Calculated properties

Q: What does r2SCAN+rVV10 give for a free-standing (011) film of 8 cation layers cut from polar orthorhombic (Pca21) Hf0.5Zr0.5O2 (polar axis c, Hf and Zr in alternate planes, with 2 H2O taken up on each face per 37 Å² cell) (remark: not checked against measurements; includes the effect of the field from its faces' net charge; it may have no barrier to the lower form; only metastable)?
A: The surface excess stress per side of the slab, parallel to the 5.25 Å cell axis (negative if compressive) is -1.20 N/m, the excess in-plane normal force per unit width per face perpendicular to the 5.25 Å cell edge (positive in tension) is 0.37 N/m and the abs. excess shear stress (per face, along the 5.25 Å cell axis) is 0.12 N/m.